DFT results

rev-vdW-DF2 predicts that F atom transfer from adsorbed SiClF₂ to the Si-terminated TaSi₂(101̄2) surface, leaving SiClF* (remark: this method missed its lab check; the top lies below the separated reactants or products) has an energy barrier for the surface reaction from the adsorbed initial state of 0.22 eV.
optB88-vdW//rev-vdW-DF2 predicts that the reaction SiClF2* → SiClF* + F* on Si-terminated NiSi2(111) (remark: the same calculation in rev-vdW-DF2 missed its lab check) has an energy barrier for the surface reaction from the adsorbed initial state of 1.07 eV.
optB88-vdW//rev-vdW-DF2 gives H atom transfer from adsorbed NH₂ to the Al-terminated RuAl(100) surface, leaving NH* (remark: the same calculation in rev-vdW-DF2 missed its lab check) an energy barrier for the surface reaction from the adsorbed initial state of 1.54 eV.
r²SCAN+rVV10//rev-vdW-DF2 predicts that the reaction Mo(C6H6)2* → Mo(cyclo[CCHCHCHCHCH])(C6H6)* + H* on Mo(110) (remark: the same calculation in rev-vdW-DF2 missed its lab check) has an energy barrier for the surface reaction from the adsorbed initial state of 0.72 eV and an Ea,app (from the gas-phase reactant) of -1.56 eV.
r²SCAN+rVV10//rev-vdW-DF2 gives splitting of chemisorbed SiH₃ into adsorbed SiH₂ and a hydrogen adatom on Si-terminated MoSi₂(112) with the tetragonal structure (remark: the same calculation in rev-vdW-DF2 missed its lab check; the saddle has no imaginary mode on a rigid slab) an energy barrier for the surface reaction from the adsorbed initial state of 0.24 eV.
optB88-vdW//rev-vdW-DF2 predicts that the elementary step CCHCHCHC* + * → CHCHC* + CHC* on Ru(0001) (remark: the same calculation in rev-vdW-DF2 missed its lab check) has an energy barrier for the surface reaction from the adsorbed initial state of 1.79 eV.
rev-vdW-DF2 predicts that HCOOH* → CHOH* + O* on Ir(111) precovered with 11.6 F/nm² (slab area 1.03 × 10⁻¹⁴ cm² per cell) (remark: this method missed its lab check on clean surfaces' barriers) has an energy barrier for the surface reaction from the adsorbed initial state of 1.78 eV, a reverse activation energy relative to the separately adsorbed products of 1.42 eV and a coverage-induced shift of the transition-state energy from its clean-surface value, both relative to the gas phase of -0.09 eV.
r²SCAN+rVV10//rev-vdW-DF2 predicts that the elementary step Al(CH₃)₃Cl* + * → Al(CH₃)₂Cl* + CH₃* on Rh(111) (remark: the same calculation in rev-vdW-DF2 missed its lab check; a pose with a barely broken bond is lower; an earlier saddle may be higher; the slab's lower magnetic state isn't used) has an energy barrier for the surface reaction from the adsorbed initial state of 0.12 eV.
RPBE//rev-vdW-DF2 gives Ta(NH)Cl₂(ads) → TaNCl₂(ads) + H(ads) on ε-TaN(101̄1) (N termination) (remark: the barrier may be far too high, as the path may not begin at the reactant's lowest pose) an energy barrier for the surface reaction from the adsorbed initial state of 1.17 eV.
RPBE//rev-vdW-DF2 predicts that Cl atom transfer from adsorbed SiBr₂Cl to the Si-terminated Mo₅Si₃(110) surface, leaving SiBr₂* (remark: further bonds break past the saddle) has an energy barrier for the surface reaction from the adsorbed initial state of 0.59 eV.
rev-vdW-DF2 predicts that the splitting of surface-bound HBr into adsorbed bromine and hydrogen atoms on Al/Sc-terminated Al₃Sc(111) (remark: this method missed its lab check; the saddle is mainly another motion than the bond's breaking) has an energy barrier for the surface reaction from the adsorbed initial state of 0.02 eV and an Ea,app (from the gas-phase reactant) of -0.38 eV.
rev-vdW-DF2 predicts that the decomposition of SiBrCl₂* into SiCl₂* and Br* over Si/Ti-terminated TiSi₂(131) in the C54 phase (lattice constants ordered a < b < c) (remark: this method missed its lab check) has an energy barrier for the surface reaction from the adsorbed initial state of 0.02 eV.